First-principles data

Compound, Symmetry, System, experimental value, Functional, Remark, Result
Ca3SnSe4, R-3m, (01-15) surface, -, r2SCAN+rVV10, -, surface energy 0.5 J/m²
calcite-type gallium orthoborate, "R-3c, #167", -, -, "AMSET without the carriers' screening of phonons (r2SCAN's bands fitted to HSE06's, with spin-orbit coupling)", -, share of polar phonons in the pure crystal's scattering of electrons at 900 K 94 %; ratio of the best axis's peak power factor with electrons at 900 K by AMSET to the worst axis's at that doping 2.8; peak power factor with electrons at 900 K by AMSET along the best axis 3.5 μW/(cm K²); conductivity with 10¹⁹ electrons per cm³ at 900 K by AMSET 8 S/cm; mobility with 10¹⁹ electrons per cm³ at 900 K by AMSET 5 cm²/(V s)
hcp Ru, P63/mmc, -, "shear modulus = 170 GPa (hcp, 298 K, annealed), Young's modulus = 412 GPa (approximate)", r²SCAN, -, shear modulus 210 GPa; Young's modulus 522 GPa
monoclinic Li2CoGeO4, "Pc, #7", -, -, r2SCAN+U, -, bulk modulus 89 GPa
TmMn6Al6, Imm2, -, -, r²SCAN, -, volume 15 Å³ per atom
monoclinic Bi3AsSe2, "C2/c, #15", -, -, r2SCAN+rVV10, -, ratio of the second-greatest to the greatest of the three principal plasma energies 0.73; share of sunlight that a flat surface absorbs 26 %; transmittance of daylight through a film 200 nm thick 0.00 %; plasmonic quality −ε1/ε2 at 555 nm 0.77; reflectance at 555 nm 75 %; contrast of the reflectance between polarisations at 555 nm 7 points
AgHg2BS4, I-4, -, -, HSE, -, calculated least direct gap 1.27 eV; calculated band gap with spin-orbit coupling 1.27 eV
monoclinic FeSbSe, "P2_1/c, #14", -, -, HSE, -, calculated band gap 1.2 eV
monoclinic AgAuO2, "P2_1/c, #14", -, -, r²SCAN, -, lattice thermal conductivity along a at 300 K by the Boltzmann equation in r2SCAN 5.78 W/(m K); lattice thermal conductivity along b at 300 K by the Boltzmann equation in r2SCAN 5.65 W/(m K); lattice thermal conductivity along c at 300 K by the Boltzmann equation in r2SCAN 8.99 W/(m K); free path beyond which half of the heat is carried at 300 K by the Boltzmann equation in r2SCAN 13.4 nm; mean lattice thermal conductivity with one isotope of each element at 300 K by the Boltzmann equation in r2SCAN 6.78 W/(m K); share of the heat-carrying phonons' scattering that is by four-phonon collisions at 300 K by the Boltzmann equation in r2SCAN 19.3 %
Ba3SrO4, Pm-3m, -, -, r2SCANh, -, calculated least direct gap 3.25 eV; calculated band gap with spin-orbit coupling 3.15 eV; density 5.77 g/cm³; energy above competing phases 36 meV/atom
tetragonal SrZn2Ge2, "I4/mmm, #139", -, -, r²SCAN, -, formation energy -0.4 eV per atom
orthorhombic LaCoNi4 (1 0 0), "Cmmm, #65", -, -, r²SCAN, -, work function 3.7 eV
tetragonal Sr3Ta2O8 (1 0 1), "I4_1/a, #88", -, -, r²SCAN, -, surface energy 0.7 J/m²
monoclinic Y2VO5, "C2/c, #15", -, -, "r2SCAN+U with independent particles and r2SCAN+U's gap, at long wavelengths", -, long-wave birefringence by independent particles 0.088; long-wave refractive index by independent particles 2.06
orthorhombic Ba3Ga2N4, "Pnna, #52", -, -, Boltzmann equation in r2SCAN, -, "share of the lattice thermal conductivity that is tunnelling between modes at 300 K by the Boltzmann equation in r2SCAN 19.39 %; ratio of the best direction's lattice thermal conductivity to the worst's at 300 K by the Boltzmann equation in r2SCAN 2.21; lattice thermal conductivity in r2SCAN at 300 K in the worst direction 1.40 W/(m K); mean width of the phonons, as a share of their frequency, at 300 K by the Boltzmann equation in r2SCAN 2.47 %; mean lattice thermal conductivity at 300 K by the Boltzmann equation in r2SCAN 2.05 W/(m K)"
orthorhombic KAgZrTe3, "Cmcm, #63", -, -, HSE, -, calculated least direct gap 0.27 eV
rhombohedral ZrNb3C4, "R-3m, #166", -, -, linear response in r2SCAN, -, electron-phonon coupling λ 0.90
cubic Ba3Nb4O12, "Im-3m, #229", -, -, "phonons alone in r2SCAN, at 300 K", -, "mean free path of electrons at 300 K in r2SCAN, with any correction for spin-orbit coupling 12.5 nm; phonon-limited resistivity at 300 K 19.03 μΩ cm"
Mg4ZnO5, C2/m, -, -, r²SCAN, -, shear modulus 119 GPa; Young's modulus 291 GPa
cubic Zn8Se7S, "F-43m, #216", -, -, "a calculation of effective masses (r2SCAN on HSE06's structure, without spin-orbit coupling)", -, holes' distance to the next band at their edge 0.00 eV
tetragonal CuIn2AsS2, "I-4m2, #119", temperature: 300, -, HSE, -, lattice thermal conductivity along c at 300 K by the Boltzmann equation in HSE06 5.64 W/(m K)
monoclinic hafnium zirconate, "P2_1/c, #14", -, -, PBE0, -, calculated least direct gap 6.19 eV; density 7.29 g/cm³; energy above competing phases 43 meV/atom
orthorhombic LiVO(PO4)·2H2O, "Cmce, #64", -, -, r2SCAN+U, the magnetic order is undecided, largest atomic moment 0.71 μB; magnetisation 0.09 T; lead of parallel spins over the best other order 0.0 meV per magnetic atom
monoclinic tantalum triselenide, "P2_1/m, #11", -, -, r2SCAN+rVV10, -, volume 22 Å³ per atom